Crystal  Space group  Method  Result
tetragonal CrNi6Sn  No. 123  r2SCAN meta-GGA  calculated band gap with spin-orbit coupling 0.00 eV
tetragonal MgIr4Al3  No. 123  r2SCAN meta-GGA  elastic constant (C11) 416 GPa; elastic constant (C12) 136 GPa; elastic constant (C13) 140 GPa; elastic constant (C33) 395 GPa; elastic constant (C44) 140 GPa; elastic constant (C66) 135 GPa